Computed values

Li<sub>3</sub>CaF<sub>5</sub> (Immm) | r²SCAN | density 2.76 g/cm³ | energy above competing phases 61 meV/atom | cohesive energy 4.71 eV/atom